When wurtzite MgSe (P6_3mc, No. 186) (+0.75% strain applied along the [11-20] axis) is calculated with SevenNet-0+D3(BJ) (machine-learned potential), the energy relative to the unstrained cell is 0.196 meV/atom and the uniaxial stress, positive in tension is 0.323 GPa.

When cubic antiperovskite Ca3AuN (-2.4% strain applied along the [001] axis) is calculated with PET-MAD-S 1.6 (machine-learned potential), the energy relative to the unstrained cell is 4.091 meV/atom and the uniaxial stress, positive in tension is -2.478 GPa.

When tetragonal Ga2AlPAs2 (I-4m2, No. 119) (pressurized to 1 GPa) is calculated with PET-OMat-S (machine-learned potential), the volume is 22.4 Å³/atom.

When cubic radium thallium tantalum oxide Ra2TlTaO6 (Fm-3m, No. 225) is calculated with PET-MAD-S 1.6 (machine-learned potential), the volume is 15.8 Å³/atom.